{"compound": "amorphous phase of In-Ga-Zn-O with 1:2:1 cation stoichiometry", "system": "O atom (of a hydroxyl; neighbours Ga at 1.89 Å (which has 4 O), Ga at 1.97 Å (5 O); H at 0.984 Å; 0.98 Å from the defect) at interstitial H (charge +1; as a hydroxyl; nearest metals Ga at 2.3 Å, Ga at 2.4 Å, In at 2.8 Å, Ga at 2.9 Å and In at 3.0 Å)", "method": "r2SCAN with a full core hole", "remark": "such values missed their lab check; a learned potential made the glass; includes a lasting rearrangement of the glass", "shift in the O K-edge absorption threshold with respect to the same atom without the defect [eV]": 1.80, "O K-edge XAS spectral centroid relative to that of the same atom in the absence of the defect [eV]": 0.82}
{"compound": "amorphous In-Zn oxide (In:Zn = 5:1)", "system": "O atom (neighbours Zn at 2.03 Å (which has 4 O), In at 2.15 Å (5 O), In at 2.28 Å (5 O), In at 2.32 Å (5 O); 2.6 Å from the defect) at an O vacancy (charge +2; the missing O was bonded to 4 In and 1 Zn; nearest metals Zn at 2.2 Å, In at 2.5 Å, In at 2.6 Å, In at 2.7 Å and In at 2.8 Å)", "method": "LAK with a full core hole on r2SCAN geometries", "remark": "such values missed their lab check; a learned potential made the glass", "shift in the O K-edge absorption threshold with respect to the same atom without the defect [eV]": -0.21, "O K-edge XAS spectral centroid relative to that of the same atom in the absence of the defect [eV]": 0.04}